KPdSb2 (R3m) by r2SCAN+rVV10 -> net magnetic moment μ 0.0 μB per atom